rutile GeO2 (P42/mnm), Cd on Ge's site, charge -1, spin 1/2, about D2h symmetry, nucleus: Ge with 6 O at 1.85 to 1.91 Å, 3.45 Å from the atom with the most spin, mean of 4 alike by PBEsol on HSE06 geometries => ⁷³Ge quadrupolar coupling constant 10.7 MHz, integrated spin magnetization in the atom's Voronoi volume 0.000 electrons
wurtzite GaN, Mn_{Ga}-Ge_{Ga} complex, charge +1, spin 2, about C1 symmetry, nucleus: Ge with 4 N at 1.85 to 1.89 Å, part of the defect, 3.24 Å from the atom with the most spin by PBEsol on HSE06 geometries => ⁷³Ge quadrupolar coupling constant 8.87 MHz, integrated spin magnetization in the atom's Voronoi volume 0.014 electrons
wurtzite AlN (P63mc), Ge on Al's site next to Li on Al's site, charge +1, spin 1, about C1 symmetry, nucleus: Ge with 4 N at 1.82 to 1.89 Å, part of the defect, 5.01 Å from the atom with the most spin by r2SCAN on HSE06 geometries (remark: the ground state is unsure) => ⁷³Ge quadrupolar coupling constant 22.5 MHz, integrated spin magnetization in the atom's Voronoi volume 0.000 electrons
alpha-Al2O3 (R-3c), Ge on Al's site next to Zr on Al's site, charge -1, spin 1/2, about C3 symmetry, nucleus: Ge with 3 O at 2.00 to 2.01 Å, part of the defect and with the most spin by PBEsol on HSE06 geometries => ⁷³Ge quadrupolar coupling constant 113 MHz, integrated spin magnetization in the atom's Voronoi volume 0.381 electrons